Simulation summary

At the r²SCAN level, MnMgB4 (P6/mmm) shows a calculated band gap of 0.00 eV.

According to r²SCAN, YInN2 (P-3m1) has a density of 6.92 g/cm^3, an energy relative to the most stable decomposition products of 308 meV atom⁻¹ and a cohesive energy (E_coh) of 4.75 eV per atom.

At the r²SCAN level, K3CoTa4Si2O17 (C2/m) shows a modulus of rigidity of 145 GPa and a Young's modulus of 358 GPa.

According to LAK, ZnAlSiP3 (Cm) has an atomic volume of 20.0 A^3/atom.

At the r²SCAN level, PdSi6 (Cm) shows a net magnetization of 0.00 μ_B/atom.

According to r²SCAN, ordered Cs0.5Rb0.5AgNO3F (P-6m2) has a bulk modulus of 34 GPa.

According to r²SCAN, Ti4Hf3Li5Te14 (P-3m1) (remark: the magnetic order is undecided) has a largest site-resolved magnetic moment of 0.97 μB, a J_s of 0.07 T, an absolute DOS spin polarization at E_F of 69 % and a FM stabilisation energy against the most favourable competing order of 0.0 meV per magnetic atom.

According to r²SCAN, NbFeGe (P-62m) has a largest site-resolved magnetic moment of 2.46 μB, a J_s of 0.00 T, an absolute DOS spin polarization at E_F of 0.00 % and a FM stabilisation energy against the most favourable competing order of -141 meV per magnetic atom.